Simulation summary

r2SCAN+rVV10 run on pristine TiN(100), reaction [C6H13S]* + Ru(tmm)(CO)3 → [C6H13S]Ru(tmm)(CO)2* + CO (Ru(tmm)(CO)3 = tricarbonyl(trimethylenemethane)ruthenium) at a full inhibitor layer of hexanethiol (bound by HexSH → C6H13S* + ½ H2; 5.6 per nm²), less one molecule per cell,, 1.78 nm² cell (remark: not checked against measurements; other bonds change too) finished: reaction energy with the products still adsorbed, referenced to the separated reactants = 1.68 eV, reaction energy from the separated reactants to the separated products = 1.52 eV
rev-vdW-DF2//r2SCAN+rVV10 run on otherwise Cl-passivated Si(001)-2×1 surface, reaction SiHCl(g) → SiHCl* (addition to dangling bonds; the Si atom bridges the two sites) at the two atoms of one dimer (bare Ge and bare Ge), 2.36 nm² cell (remark: not checked against measurements) finished: reaction energy ΔE, separated reactants → product = -2.49 eV
r2SCAN+rVV10 run on amorphous phase of Si2N2O, reaction Si-N + HF → Si-F + H-N of one molecule with one Si-N bond, at one 1.63 Å bond picked for a low transition state, with the attacked Si bonded to 3 N and 1 O, and the leaving N to 2 Si at an angle of 126° to the bond (remark: this method missed its lab check on reaction energies; a learned potential made the glass; the molecule splits at another bond first; the attacked bond doesn't fully break) finished: energy of reaction from the separated gas molecule and glass, negative when energetically favored = -0.90 eV
rev-vdW-DF2//r2SCAN+rVV10 run on amorphous Ta2O5 with 4.7 OH per nm², reaction [C2H5O]* + MoO2Cl2 → Cl* + [C2H5O]MoO2Cl at a full inhibitor layer of ethanol (bound by EtOH + OH* → C2H5O* + H2O; 4.7 per nm²), less one molecule per cell,, 1.27 nm² cell (remark: not checked against measurements; one patch of a glass that a learned potential made; the slab has a lower form) finished: reaction energy from the separated reactants to the separated products = 0.11 eV
optB88-vdW//rev-vdW-DF2 run on BO_ads → B_ads + O_ads on the (111) surface of rhodium (remark: not checked against measurements) finished: reaction energy relative to isolated adsorbed species, without coadsorbate interactions = 1.12 eV
RPBE//rev-vdW-DF2 run on dissociation of adsorbed cyclo[CCCH(O)CHCH] into cyclo[CCCCH(O)CH]* and H* on Ru(10-15) (remark: not checked against measurements) finished: reaction energy relative to isolated adsorbed species, without coadsorbate interactions = 0.10 eV
r2SCAN+rVV10//rev-vdW-DF2 run on H-transfer step from adsorbed CH3OH to the W(110) surface, CH3OH* → CH3O* + H* (remark: not checked against measurements) finished: reaction energy relative to isolated adsorbed species, without coadsorbate interactions = -1.67 eV
r2SCAN+rVV10//rev-vdW-DF2 run on cyclo[CH2CH2CH2CH2CHCH](ads) → cyclo[CH2CH2CH2CHCHCH](ads) + H(ads) on the mixed Ru/Si-terminated (110) surface of CsCl-structured RuSi (remark: not checked against measurements) finished: reaction energy relative to isolated adsorbed species, without coadsorbate interactions = 0.36 eV
r2SCAN+rVV10//rev-vdW-DF2 run on C2H6* dissociation into C2H5* and H* on the Si-terminated C49-TiSi2(021) surface (a < c < b) (remark: not checked against measurements) finished: reaction energy relative to isolated adsorbed species, without coadsorbate interactions = -0.70 eV
optB88-vdW//rev-vdW-DF2 run on the reaction CH2C(O)CHNCHO* → OCHNCHCO* + CH2* on Cu(111) (remark: not checked against measurements) finished: reaction energy relative to isolated adsorbed species, without coadsorbate interactions = 1.44 eV
optB88-vdW//rev-vdW-DF2 run on the reaction MoO2(NH2)Br* → MoO2(NH)Br* + H* on Mo/N-terminated β-Mo2N(001) (remark: this method puts whole depositions too far uphill; the program warned about an electronic state) finished: reaction energy relative to isolated adsorbed species, without coadsorbate interactions = 0.46 eV
r2SCAN on r2SCAN+rVV10 geometries run on amorphous MgSiO3, reaction Mg-O + HF → Mg-F + H-O of one molecule with one Mg-O bond, at one 2.35 Å bond picked as typical, with the attacked Mg bonded to 6 O, and the leaving O to 1 Si and 3 Mg at angles of 79°, 113° and 126° to the bond (remark: the same calculation in r2SCAN+rVV10 missed its lab check on reaction energies; a learned potential made the glass; other bonds change too; the search is unsure in glasses with a metal; the molecule falls apart with no barrier) finished: energy of reaction from the separated gas molecule and glass, negative when energetically favored = -0.48 eV
RPBE//rev-vdW-DF2 run on reaction H2* + I* → HI* + H* on Si-terminated TiSi(210) (axes b < c < a) (remark: not checked against measurements) finished: reaction energy relative to isolated adsorbed species, without coadsorbate interactions = 0.95 eV
RPBE//rev-vdW-DF2 run on the reaction AlBr3* → AlBr2* + Br* on Mo(111) (remark: this method puts whole depositions too far uphill) finished: reaction energy relative to isolated adsorbed species, without coadsorbate interactions = -0.36 eV
RPBE//rev-vdW-DF2 run on reaction AlCpI2* → AlI2* + (Cp)* on Al-terminated γ-TiAl(110) (remark: this method puts whole depositions too far uphill) finished: reaction energy relative to isolated adsorbed species, without coadsorbate interactions = -0.48 eV
r2SCAN+rVV10//rev-vdW-DF2 run on reaction Ta(HN(CH3)2)N* → TaN* + HN(CH3)2* on N-terminated ε-TaN(10-11) (remark: this method puts whole depositions too far uphill) finished: reaction energy relative to isolated adsorbed species, without coadsorbate interactions = -0.12 eV